Crystal & Case & Theory & Remark & Energy of the saddle point relative to the starting site, without zero-point energy [eV] \\
\hline
inward diffusion of N at the Si-terminated tetragonal MoSi2(112) surface & 1.2 N atoms/nm², from its most stable site up to 2.15 Å deep to that 2.15 to 4.3 Å deep & rev-vdW-DF2 & not checked against measurements; not the effective barrier, as the route passes a lower minimum that would trap the atom & 1.27 \\
outdiffusion of atomic phosphorus at the nickel/silicon-terminated NiSi(111) surface & b < a < c setting, P coverage 1.3 nm⁻², lowest-energy site ≤ 2.15 Å deep → lowest-energy surface site & r²SCAN+rVV10 on rescaled rev-vdW-DF2 geometries & not checked against measurements; metastable, as a structure with a displaced host atom lies over 1 eV lower; the saddle leads to a state with a displaced host atom; not the effective barrier, as the route passes a lower minimum that would trap the atom & 0.05 \\
O ingress at the Si-terminated (10-12) face of TaSi2 & 4.9 oxygen adatoms per square nanometer (5 per cell), all left on the surface but the most weakly bound, which moves from its best buried site no deeper than 2.15 Å to its best site 2.15 to 4.3 Å deep & RPBE on rescaled rev-vdW-DF2 geometries & not checked against measurements; not the effective barrier, as the route passes a lower minimum that would trap the atom & 2.31 \\
B diffusion into the Si-terminated C49-TiSi2(021) surface & axes a < c < b, 1.2 B atoms/nm², from its most stable site up to 2.37 Å deep to that 2.37 to 4.73 Å deep & rev-vdW-DF2 & not checked against measurements; the real surface would probably be partly covered by its own adatoms; metastable, as a structure with a displaced host atom lies lower; the saddle leads to a state with a displaced host atom; not the effective barrier, as the route passes a lower minimum that would trap the atom & 1.08 \\
nitrogen ingress at the Al/Rh-terminated (110) face of RhAl & 5.3 nitrogen adatoms per square nanometer (4 per cell), all left on the surface but the most weakly bound, which moves from its best buried site no deeper than 2.15 Å to its best site 2.15 to 4.3 Å deep & BEEF-vdW on rescaled rev-vdW-DF2 geometries & not checked against measurements; not the effective barrier, as the route passes a lower minimum that would trap the atom & 1.67 \\
Cl migration (outward) at NbSi2(10-12) (Si termination) & 1.0 × 10¹⁴ Cl atoms/cm², migration from the most favorable site 2.15–4.3 Å deep to the most favorable one no deeper than 2.15 Å & r²SCAN+rVV10 on rescaled rev-vdW-DF2 geometries & not checked against measurements; metastable, as a structure with a displaced host atom lies over 1 eV lower; the saddle leads to a state with a displaced host atom; not the effective barrier, as the route passes a lower minimum that would trap the atom & 0.42 \\
O diffusion into the W(110) surface & 10.5 oxygen adatoms per square nanometer (6 per cell), all left on the surface but the most weakly bound, which moves from its best buried site no deeper than 2.15 Å to its best site 2.15 to 4.3 Å deep & rev-vdW-DF2 & not checked against measurements; not the effective barrier, as the route passes a lower minimum that would trap the atom & 1.45 \\
outward diffusion of Si at the Pd(111) surface & 1.7 Si atoms/nm², from its most stable site 2.15 to 4.3 Å deep to that on the surface & r²SCAN+rVV10 on rescaled rev-vdW-DF2 geometries & not checked against measurements; metastable, as a structure with a displaced host atom lies lower; the saddle leads to a state with a displaced host atom; not the effective barrier, as the route passes a lower minimum that would trap the atom & 0.38 \\
outward diffusion of N at the Al-terminated Al3Ti(110) surface & the most weakly bound atom of an adsorbed layer of 10.0 N atoms/nm² (7 per cell), with the others left on the surface, from its most stable site up to 2.15 Å deep to that on the surface & BEEF-vdW on rescaled rev-vdW-DF2 geometries & not checked against measurements; the layer reconstructs the surface, and other reconstructions may be lower; a whole plane shifted sideways, so it may depend on the slab's size; metastable, as a structure with a displaced host atom lies lower; the highest saddle may be that of a move along the surface; the saddle leads to a state with a displaced host atom; not the effective barrier, as the route passes a lower minimum that would trap the atom & 1.04 \\